Q: What does r2SCAN meta-GGA give for vacant O site near the junction of HfO₂ with the (001) surface of Ge (interface 1 (upper Ge(001) against HfO₂) + 0.4 Å into a-HfO₂) (remark: one site in one model; one charge is only metastable; a nearby site is lower; a lower state of another sort isn't counted; includes a wider rearrangement of the stack; a lower structure may be missing; a broken-symmetry spin state; the same calculation in HSE06 missed its lab check)?
A: The transition level above valence band of Ge (+2/0) is -0.29 eV.

Task: estimate the HSE06 hybrid DFT result for vacant O site near the junction of GeO₂ with the (111) surface of Ge (within a-GeO₂, 2.3 Å beyond interface 1, first shell of 2 Ge) (remark: one site in one model; one charge is only metastable; this method missed its lab check).
Answer: transition level above valence band of Ge (+2/+1) -0.47 eV, transition level below conduction band of Ge (+2/+1) 1.13 eV, transition level above valence band of amorphous GeO2 (+2/+1) 2.90 eV, transition level below conduction band of amorphous GeO2 (+2/+1) 2.29 eV, transition level above valence band of Ge (+2/0) -0.69 eV and transition level below conduction band of Ge (+2/0) 1.35 eV